{"formula": "zinc-blende GeC", "sg": "F-43m", "xc": "DFT (r2SCAN)", "calculated minimum direct band gap [eV]": 3.76}
{"formula": "GeNb₂Te₄", "sg": "P2₁/c", "xc": "hybrid DFT (HSE06)", "calculated minimum direct band gap [eV]": 0.48}
{"formula": "HfTi2O6", "sg": "Pbcn", "xc": "hybrid DFT (HSE06)", "calculated minimum direct band gap [eV]": 4.50, "calculated Eg (with SOC) [eV]": 4.50, "density [g/cm3]": 6.30, "energy relative to competing phases [meV/atom]": 39}
{"formula": "Be₄Pd₂SSe₅", "sg": "P4̄m2", "xc": "hybrid DFT (HSE06)", "calculated minimum direct band gap [eV]": 1.72, "calculated Eg (with SOC) [eV]": 1.31}